formula  symmetry  case  theory  DOS near EF (about ±0.4 eV) [states/eV per atom]
W₂GeSi₃  Amm2, no. 38  neutral point defect V_Si (next to 3 Ge, 2 Si and 5 W), periodic cell with 36 atoms  r2SCAN+D3(BJ)  0.281